First-principles data

MoReS2Se2 (space group P3m1); vdW-DF-C09; mean density of states in a window of roughly ±0.2 eV centred on EF 0.499 states/eV per atom
MnCoPd3Fe3 (space group P-4m2); DFT-PBEsol; mean density of states in a window of roughly ±0.2 eV centred on EF 0.689 states/eV per atom; spin polarisation near the Fermi level -50.07 %; max. atomic spin moment ms 3.503 Bohr magnetons